Calculated properties

| compound | symmetry | system | method | result | expt. |
|---|---|---|---|---|---|
| HfSnO4 | Cmmm, #65 | (100) face, 10.3 Å film | PBE | computed bandgap energy 1.03 eV | - |
| silicon(IV) oxide | Pna21, #33 | (010) face, 14.1 Å film | PBE | electron affinity (EA) 3.66 eV | SiO2 (amorphous): electron affinity 0.9 eV (300 K, approximate) |
| Ni2In3 | P-3m1, #164 | (0001) face, 21.1 Å film | PBEsol | average nearest-neighbor distance ⟨dNN⟩ 2.618 Å; film thickness (nucleus to nucleus) 19.53 Å; shortest interatomic distance d_min 2.596 Å | - |
| CuAu-ordered InGaSb2 | - | neutral In-site vacancy, 32-atom cell, from the pure elements | PET-OMat-S (machine-learned potential) | defect formation enthalpy ΔHf 1.87 eV | - |